Calculated properties

- (101) surface of α-cristobalite SiO$_2$ with 4.9 Q³ silanols/nm², band of the Zr-O stretch of OH bonded to Zr (the higher in wavenumber of 2 such; one mode per cell) at the reacting site before the step Zr-O-H* + Hf(NMe2)4 → Zr-O-Hf(NMe2)3* + HNMe2 (earlier: ZrCl4 binds at O-H and loses Cl as HCl, then H2O replaces the grafted group's Cl with OH, releasing HCl (three times)), slab model with a cell area of 1.6 nm²: r2SCAN+rVV10 (remark: not checked against measurements; less sure, as it couples to atoms that were held) infrared intensity (per cell, field normal to the surface) 120 km/mol